DFT results

| compound | symmetry | case | method | remark | result |
|---|---|---|---|---|---|
| amorphous InGaZnO4 | - | O atom (bonded to 1 In, 1 Ga and 2 Zn; 3.55 Å from the defect) at an O vacancy holding one H (charge +1; as H on metal; the missing O was bonded to 1 In and 3 Ga; nearest metals Ga at 2.0 Å, Ga at 2.3 Å, Ga at 2.4 Å, In at 2.5 Å and Ga at 3.7 Å) | HSE06 on r2SCAN geometries | such values missed their lab check; a learned potential made the glass | quadrupole coupling C_Q of ¹⁷O 3.89 MHz |
| bare Cu(111) | - | reaction Ru(dmbd)(CO)3 → Ru(CO)3* + dmbd* (Ru(dmbd)(CO)3 = tricarbonyl(2,3-dimethylbutadiene)ruthenium) at a full inhibitor layer of pyridine (bound by pyridine → C5H4N* + ½ H2; 4.7 per nm²), 1.48 nm² cell, gas at 10 Pa | transition-state theory on rev-vdW-DF2//r2SCAN+rVV10 | not checked against measurements; a surface atom is drawn up, over an unknown barrier; from a constrained structure, not a true saddle; with estimated vibrations | log10 of the rate constant of the reaction from the adsorbed state in s⁻¹ (250 °C) -23.2 |
| Nb | No. 229 | N interstitial migration | r2SCAN+rVV10 on rescaled r2SCAN geometries | the same calculation in r2SCAN missed its lab check on diffusivities | migration barrier for diffusion in three dimensions (without zero-point energy) 1.49 eV; migration barrier for diffusion in three dimensions (with zero-point energy from r2SCAN) 1.46 eV |
| amorphous In-Ga-Zn oxide (In:Ga:Zn = 1:4:1) | - | O atom (neighbours Ga at 1.83 Å (which has 4 O), Ga at 1.83 Å (4 O), Zn at 1.90 Å (4 O)), defect-free, quenched sample 1 | DFT (r2SCAN) | not checked against measurements; a learned potential made the glass | initial-state O 1s binding-energy shift (relative to its element's mean in the defect-free film) 0.23 eV |
| hydroxylated α-cristobalite SiO2(101) with 4.9 single silanols per nm² | - | etch step (*O)3SiF + HCl(g) → (*O)2SiClF + *OH (HCl breaking the Si-O back bond), surface unit cell of 1.63 nm² | ωB97M-V//r2SCAN+rVV10 | r2SCAN+rVV10 missed its lab check on barriers | activation barrier (from the adsorbed state) 1.60 eV; transition-state energy (relative to the separated reactants) 1.16 eV; reverse barrier 0.37 eV |
| amorphous Ga2O3 | - | Ga atom (neighbours O at 1.80, 1.89, 1.90 and 1.91 Å; nearest metal Ga at 2.89 Å; 2.92 Å from the defect) at interstitial H (charge 0; as unbonded H; nearest metals Ga at 2.6 Å, Ga at 2.9 Å, Ga at 2.9 Å, Ga at 2.9 Å and Ga at 3.0 Å) | HSE06 on r2SCAN geometries | a learned potential made the glass; the structure isn't a minimum in HSE06; this form is never the stable one in HSE06 | net s spin on the atom (in its PAW sphere) -0.001 electrons; net p spin on the atom (in its PAW sphere) -0.001 electrons; net d spin on the atom (in its PAW sphere) 0.000 electrons |
| methyl-terminated OSG (SiCOH) with Me/Si = 1.0 (Si22C22O33H66 cell) | - | one triplet O2 molecule, in the limiting constriction of one cell, whose centre lies 1.5 Å from the nearest atom of the undistorted network, shortest contact 2.47 Å for O···H | r2SCAN+rVV10 | the glass is a bond-switching model; the search can miss sites where the gas takes an electron or reacts; the gas only turns or shifts at the saddle; the top is approximate, as no saddle converged | length of the hop over the barrier 0.1 Å; largest net move of an atom of the glass in the hop over the barrier 0.3 Å; barrier of that single hop from its shallower side (at coarser settings) 0.02 eV; barrier of that single hop from its deeper side (at coarser settings) 0.03 eV |
| step in which adsorbed CH2CHCH2 and adsorbed O react to give adsorbed CH2CCH2 and adsorbed OH on Ru(0001) | - | - | r2SCAN+rVV10//rev-vdW-DF2 | not checked against measurements | reaction energy (each species adsorbed separately) 0.71 eV |
| MgO | Fm-3m | B on Mg's site, in its lowest form at each charge | DFT (r2SCAN) | not checked against measurements | relaxation volume (charge 0) 2.4 Å³ |
| polar orthorhombic (Pca21) ZrO2 with Y on 12.5% of the cation sites, Ge on 6.25% of the cation sites and compensating vacancies on 3.12% of the O sites | - | stress-free, one quasi-random Zr26Y4Ge2O62 cell, single domain, axis 1 the long one and 3 along the polarization as counted from fluorite | DFT (PBEsol) | not checked against measurements | elastic constant C44 52 GPa; elastic constant C55 57 GPa; elastic constant C66 83 GPa |
| the reaction AlBrCl* → AlBr* + Cl* on Al-terminated Al3Ta(110) | - | - | optB88-vdW//rev-vdW-DF2 | the same calculation in rev-vdW-DF2 missed its lab check | activation barrier from the adsorbed reactant 0.50 eV |
| amorphous oxide with a metal composition of In:Ga:Zn = 5:1:3 | - | O atom (bonded to 2 Ga and 1 Zn; 2.69 Å from the defect) at interstitial H (charge -1; as H on metal; nearest metals In at 1.8 Å, Ga at 2.0 Å, Ga at 2.6 Å, Zn at 2.8 Å and In at 3.4 Å) | DFT (r2SCAN) | such values missed their lab check; a learned potential made the glass; usually not the lowest form at this charge | quadrupole coupling C_Q of ¹⁷O 4.66 MHz; field-gradient asymmetry η 0.37 |